Calculated properties

At the rev-vdW-DF2 level, the reaction NH3* → NH2* + H* on Mo(321) precovered with 1.8 acac per nm² (1.67 nm² cell, acac: acetylacetonate) (remark: this method missed its lab check on clean surfaces' barriers; the layer has a lower arrangement that the search missed; any barrier to entering the layer is left out) shows an E_TS − E(gas-phase reactant) of -0.50 eV.